## amorphous InGaZnO4, In atom (bonded to 5 O; 3.66 Å from the defect) at an O vacancy holding one H (charge +1; as H on metal; the missing O was bonded to 1 In, 2 Ga and 1 Zn; nearest metals Ga at 1.8 Å, Zn at 2.1 Å, In at 2.3 Å, Ga at 2.3 Å and Ga at 3.4 Å)
r2SCAN results
remark: such values missed their lab check, which had only other elements; a learned potential made the glass
¹¹⁵In quadrupole coupling C_Q (eQV_zz/h): -154 MHz
EFG asymmetry parameter η: 0.77